Ge5Si (Imm2), -0.75% biaxial strain in the (001) plane
functional: PET-OMAD-S (machine-learned potential)
min. optical phonon freq. at Γ (imag. as negative): 76.46 1/cm